First-principles data

[PBEsol] Pb5Si3 in Cm, on the lattice of Sn5Si3: electronic density of states near the Fermi level (within about 0.2 eV) = 0.127 states/eV per atom
[optB86b-vdW] Cs4Cu4Te3Se in Cm, -4.5% uniaxial strain along [100]: calculated E_gap = 1.60 eV
[SevenNet-0 (machine-learned potential)] Hf4ZnAlN2 in P-6m2: ΔEf = -1.07 eV/atom
[PBEsol] ScTlFr2Cl6 in Fm-3m, #225: calculated direct band gap = 3.315 eV
[PBEsol] Ti3Zr3Ge2As in P-62m, #189, (0001) in-plane biaxial strain of +2% (remark: doubtful): strain energy = 9.964 meV per atom
[PBEsol] La6N4TeS in C2/m (remark: without LO-TO splitting): highest phonon wavenumber at q = 0 (without LO–TO splitting) = 370 cm^-1
[PBEsol] Pb3MgS4 in C2/m, #12 (remark: doubtful): average ε∞ = 12.53, static refractive index n(0) averaged over directions = 3.540
[MACE-MPA-0 (machine-learned potential)] Hf2BiNaO6 in R3, #146, uniaxially strained by +3% along [11-20]: strain energy = 6.869 meV per atom, axial stress under uniaxial loading (tensile positive) = 5.279 GPa